Simulation summary

Within r²SCAN, an O atom (bonded to 2 In and 1 Ga; 1.79 Å from the defect) at an O vacancy holding two H (charge +2; as one H on metal and a hydroxyl; the missing O was bonded to 3 In and 1 Zn; nearest metals In at 2.1 Å, In at 2.1 Å, In at 2.6 Å, Zn at 2.7 Å and Ga at 3.2 Å) in InGaZnO$_4$ (amorphous, quench rate = 3 K/ps) (remark: such values missed their lab check; a learned potential made the glass) is found to have a C_Q(¹⁷O) of 3.21 MHz and an EFG asymmetry parameter η of 0.27.